With LDA, we obtain for neutral interstitial N (N(i)) in rock salt titanium mononitride (space group Fm-3m) (32-atom supercell, N-rich conditions) (remark: doubtful: it includes the strain energy of another functional's geometry) a formation energy of 3.57 eV.
Calculations on a neutral Hf vacancy defect (Vac(Hf)) in CHfN2Ti2 (space group P3m1) (24-atom supercell, elemental reference states) with PW91 (remark: doubtful: it includes the strain energy of another functional's geometry) yield a formation energy of 4.63 eV.